| formula | symmetry | method | specific surface energy [J m⁻²] |
|---|---|---|---|
| (105)-oriented Cu<sub>3</sub>Zr<sub>4</sub> surface | I4/mmm | r2SCAN | 1.84 |
| (0001)-oriented Co<sub>3</sub>GaGe<sub>2</sub> surface | P6/mmm | r2SCAN | 1.41 |
| (10-10)-oriented GeN<sub>3</sub>Sc<sub>4</sub> surface | P6<sub>3</sub>/mmc | r2SCAN | 1.44 |
| (210)-oriented NbRhSi surface | Pnma | r2SCAN+rVV10 | 2.73 |